Simulation summary

formula, symmetry, system, method, remark, result
BaPt2Ga2, I4/mmm, "neutral Pt-on-Ga antisite, 25-atom cell", rev-vdW-DF2, -, density of states within about 0.4 eV of the Fermi level 0.522 states/eV per atom
Sr2Ag3In6, "P31m, trigonal", "neutral H interstitial, periodic cell with 33 atoms", GGA-PBEsol, -, density of states within about 0.4 eV of the Fermi level 0.404 states/eV per atom
Y5Ge6, Cmmm, "Ga substituting for Ge (9-fold site), 16.7% Ga", HISS, -, density of states within about 0.4 eV of the Fermi level 0.385 states/eV per atom
Au4In2SnSb, "Pmm2, orthorhombic", -, HSE, -, density of states within about 0.4 eV of the Fermi level 0.336 states/eV per atom
Ca2MnPd7P3, "I-4m2, tetragonal", "neutral interstitial P, periodic cell with 26 atoms", r²SCAN, -, density of states within about 0.4 eV of the Fermi level 0.409 states/eV per atom; spin polarisation near the Fermi level 4.76 %; net spin moment of the cell 9.322 μB; largest spin moment on one atom 4.224 μB
Ti2Ag, I4/mmm, "Ga substituting for Ti, 1 in 18", GGA-PBEsol, -, density of states within about 0.4 eV of the Fermi level 0.781 states/eV per atom
L12 MnPt3, "Pm-3m, cubic", "substitutional Si on the Mn site, 1 out of 8", HSE, -, density of states within about 0.4 eV of the Fermi level 0.493 states/eV per atom; spin polarisation near the Fermi level 8.70 %; net spin moment of the cell 36.59 μB; largest spin moment on one atom 4.351 μB
Li5ZnCu, "C2, monoclinic", -, optPBE-vdW, -, density of states within about 0.4 eV of the Fermi level 0.375 states/eV per atom
Sc4CoRu3C8, "I-42m, tetragonal", -, HISS, -, density of states within about 0.4 eV of the Fermi level 0.293 states/eV per atom; energy of mixing from ScRuC2 and ScCoC2 in the P4/nmm structure 2.816 meV/atom
HfZr3Ti4N4, Pm, "neutral Zr interstitial, 24-atom cell", WC, "doubtful: the average over energy may be far from the value at the Fermi level itself, and can even change the other way", density of states within about 0.4 eV of the Fermi level 0.538 states/eV per atom
Ba2Ga3Al, "Fmmm, orthorhombic", "substitutional La on the Ba site (next to 4 Al and 8 Ga), 1 out of 8", r²SCAN, -, density of states within about 0.4 eV of the Fermi level 0.569 states/eV per atom
HfZrNi2Ge4, "P4mm, tetragonal", "substitutional Y on the Zr site, 1 out of 4", HSE, -, density of states within about 0.4 eV of the Fermi level 0.399 states/eV per atom
ruthenium(III) bromide, "P63/mcm, hexagonal", "neutral Br vacancy defect, periodic cell with 24 atoms", r²SCAN, -, density of states within about 0.4 eV of the Fermi level 0.715 states/eV per atom
In2SnGeTe4, "P2/m, monoclinic", -, GGA-PBEsol, -, density of states within about 0.4 eV of the Fermi level 0.410 states/eV per atom
Hf3Ni2SiGe3, "Cm, monoclinic", -, HSE, -, density of states within about 0.4 eV of the Fermi level 0.282 states/eV per atom; energy of mixing from Hf3Ni2Si4 and Hf3Ni2Ge4 in the C2/m structure 2.586 meV/atom
ScTiIr, P31m, "W substituting for Ti, 1 in 9", GGA-PBEsol, -, density of states within about 0.4 eV of the Fermi level 1.004 states/eV per atom
CoPd6Sb, "P4/mmm, tetragonal", -, r²SCAN, "doubtful: the run may have ended in a false, metastable or unconverged electronic or spin state", density of states within about 0.4 eV of the Fermi level 0.963 states/eV per atom; spin polarisation near the Fermi level -49.50 %
Ag12InAl3, "P4/mmm, tetragonal", "neutral Ag vacancy defect (site 4 of 5), periodic cell with 32 atoms", r²SCAN, -, density of states within about 0.4 eV of the Fermi level 0.313 states/eV per atom
Ir4Ga3Al, "P4/mmm, tetragonal", -, GGA-PBEsol, -, density of states within about 0.4 eV of the Fermi level 0.310 states/eV per atom
ZrPtSe2Te2, "P-3m1, trigonal", "substitutional Bi on the Pt site, 1 out of 4", GGA-PBEsol, -, density of states within about 0.4 eV of the Fermi level 0.355 states/eV per atom
SrAgSi, I-4m2, "Zn substituting for Ag, 1 in 10", HSE, -, density of states within about 0.4 eV of the Fermi level 0.441 states/eV per atom
K3ScTa2O9, P-3m1, "W substituting for Ta, 16.7% W", LDA, -, density of states within about 0.4 eV of the Fermi level 0.483 states/eV per atom
Hf2ZrNbN4, "Pmm2, orthorhombic", "neutral N vacancy defect (site 4 of 4), periodic cell with 32 atoms", GGA-PBEsol, -, density of states within about 0.4 eV of the Fermi level 0.354 states/eV per atom
Al, P4132, "Ge substituting for Al (site 1 of 2), 1 in 40", optB86b-vdW, doubtful, density of states within about 0.4 eV of the Fermi level 0.387 states/eV per atom